Computed values

| compound | symmetry | functional | result |
|---|---|---|---|
| PtBaF<sub>6</sub> | R-3m, #166 | r2SCAN+SOC | valence spin splitting 0.00 meV; valence spin splitting coefficient α 0.00 eV Å; conduction spin splitting 0.00 meV; conduction spin splitting coefficient α 0.00 eV Å |
| C<sub>16</sub>H<sub>8</sub>BrClF<sub>3</sub>NO | P-1, #2 | r2SCAN+SOC | valence spin splitting 0.00 meV; valence spin splitting coefficient α 0.00 eV Å; conduction spin splitting 0.00 meV; conduction spin splitting coefficient α 0.00 eV Å |
| SnCaF<sub>6</sub> | P312, #149 | r2SCAN+SOC | valence spin splitting 17 meV; valence spin splitting coefficient α 0.06 eV Å; conduction spin splitting 0.00 meV |
| Cs2PoCl6 | Fm-3m | r2SCAN+SOC | valence spin splitting 0.00 meV; valence spin splitting coefficient α 0.00 eV Å; conduction spin splitting 0.00 meV; conduction spin splitting coefficient α 0.00 eV Å |